| crystal | space group | method | average volume per atom [Å³/atom] |
|---|---|---|---|
| PdAu5 | P2/m | PET-MAD-S 1.6 (machine-learned potential) | 17 |
| NaLiZnSe2 | #12 | PBEsol | 22 |
| Mg3IrCu | #63 | PBEsol | 16 |
| Hf2CSb | #166 | PBEsol | 17 |
| W5Mo7 | #12 | PBEsol | 15 |
| MgY4Zn2Al | #166 | PBEsol | 23 |
| K3ScH6 | #12 | PBEsol | 18 |
| Pd10Sn2Te3Se | #38 | rev-vdW-DF2 | 19 |
| Zr8In4Al3Ga | #139 | PET-MAD-S 1.6 (machine-learned potential) | 20 |
| TiIrCo4 | #216 | SevenNet-0 (machine-learned potential) | 12 |
| MgHg2Se3 | Imm2 | PBEsol | 28 |
| Pb8Sn2S8TeSe | #38 | r2SCAN | 28 |
| Ti3Rh6SnGe2 | #71 | PET-OMAD-S (machine-learned potential) | 14 |
| BeZnS2 | #26 | r2SCAN | 17 |
| Ca3ZnN | #221 | HSE12s | 23 |
| TaVMo2O11 | #160 | rev-vdW-DF2 | 15 |